Simulation summary

r2SCAN+rVV10 gives the reaction Al(CH3)3(g) → Al(CH3)2* + CH3* (dissociative adsorption; Al(CH3)2 goes to the As atom and CH3 to the Ga atom) at the two atoms of one dimer (bare Ga and bare As) on α phase of the clean GaAs(001)-c(4×4) surface (for the centre dimer of a block in a cell of 1.28 nm²) a transition-state interatomic distance of the Al–As bond made in the reaction of 2.47 Å, a transition-state interatomic distance of the C–Ga bond made in the reaction of 2.02 Å, a transition-state interatomic distance of the Al–C bond broken in the reaction of 2.64 Å and a νi(TS), lower bound of 45 1/cm.